Calculated properties

LiTlS [P3m1] (+1.12% shear strain between [0001] and [1-100]) was studied in HSE (remark: doubtful: the k-points may have missed a band edge, or a crossing of bands), where its theoretical bandgap energy equals 1.93 eV.
Within HSE, tetragonal LaRu2SiAs [I4mm] (+0.5% biaxial strain in the (001) plane) is found to have a theoretical bandgap energy of 0.00 eV.